First-principles data

OFR2 gives tetragonal iron cobalt palladium nitride (FeCo₂PdN) in P4/mmm (shear strain of +1.12% between the [110] and [001] directions) a calculated band gap of 0.00 eV.
PBEsol+SOC predicts that Pt3Ni2Cd in P4/mmm has a DOS within ~0.2 eV of E_F of 1.187 states/eV per atom, a highest spin magnetic moment among all atomic sites of 0.602 Bohr magnetons and a maximum absolute m_orb over all atomic sites of 0.076 Bohr magnetons.
PET-OMAD-S (machine-learned potential) gives Zr6Zn2AlIn3 in I4mm a B_0 of 101 GPa.
HSE06 hybrid DFT gives ScAu5 in P-62m a cell volume per atom of 17.9 Å³/atom.
DFT-LDA gives Ca4MgSe5 in R-3m a calculated minimum direct energy gap of 2.593 eV.
DFT (PBEsol) predicts that δ-AuSn (ε = +1% along [112̄0], all other strain components zero) has a lowest ω_opt(Γ) (< 0 if imaginary) of 51.20 1/cm, an electron-phonon coupling constant λ of 0.495 and an electron MFP at 300 K of 10.36 nm.
DFT-LDA gives AgInCl3Br in P1 a lowest ω_opt(Γ) (< 0 if imaginary) of 29.17 1/cm.
r²SCAN+D3(BJ)-ATM predicts that monoclinic lanthanum lutetium aluminum oxide (La₂LuAlO₆) in P2₁/c (remark: doubtful) has a conduction-band effective mass of 3.12 m₀.